clean InP(110) slab, etch step Cl2(g) → Cl (on 1 In and 1 P) + Cl (on 1 In), with the surface's In-P parted (Cl2 breaking its Cl-Cl bond), 1.47 nm² cell by r2SCAN+rVV10 → q_Bader(In, reacting atom) at the TS 1.01 e, q_Bader(P, reacting atom) at the TS -0.73 e